DFT results

## Zn$_2$Ba$_2$O$_2$SeTe (P3m1)
HISS results
calculated band gap: 2.28 eV

## In$_2$SbBi (P-4m2)
HSE06 results
calculated band gap: 0.00 eV

## epsilon-Bi2O3 (Pccn), +3% biaxial strain in the (100) plane, other dimensions held
optB86b-vdW results
calculated band gap: 2.39 eV
measured: unstrained Bi2O3 (P21/c): band gap = 2.8 eV (approximate)

## BiIn$_2$SbSe$_4$Te$_2$ (Cm)
rVV10 results
V/N: 29.9 Å³/atom

## CuAu$_2$Ta (P4/mmm)
r²SCAN results
V/N: 15.9 Å³/atom

## AlGa3N2As2 (P3m1), at 4 GPa
SevenNet-l3i5 (machine-learned potential) results
V/N: 15.9 Å³/atom

## PbTlTeBr (R3m)
r²SCAN results
density ρ: 7.040 g/cm³
average nearest-neighbor distance: 3.251 Å
lattice parameter a: 4.566 Å
length of lattice vector c: 24.27 Å
average distance from the Br site to its 6 nearest neighbors: 3.365 Å

## BiGaS$_4$ (Cmmm)
r²SCAN results
N(E) within ~0.2 eV of E$_F$: 0.595 states/eV per atom